r2SCAN predicts that a pair made of antisite B on the N sublattice and antisite N on the B sublattice in hexagonal BN (at the measured lattice, charge 0, atom: B with 2 N at 1.41 to 1.45 Å and 1 B at 1.67 Å, 1.6 Å from the defect) (remark: the vacancy's electrons may be shared out unevenly) has a net Bader charge on B in the ground state of 1.40 e and a shift in the QTAIM atomic charge of B from its value in the defect-free crystal of -0.82 e.